Crystal, Space group, System, Functional, Remark, Height of the highest saddle point above the substitutional configuration of the diffusing atom [eV]
Ta, No. 229, migration of the Be interstitial, PBEsol on r2SCAN geometries, the same calculation in r2SCAN missed its lab check, 1.90
W, No. 223, migration of the Pd interstitial, RPBE on r2SCAN geometries, the same calculation in r2SCAN missed its lab check, 6.97
Zr, No. 194, migration of the Cr interstitial, PBEsol on r2SCAN geometries, the same calculation in r2SCAN missed its lab check, 0.84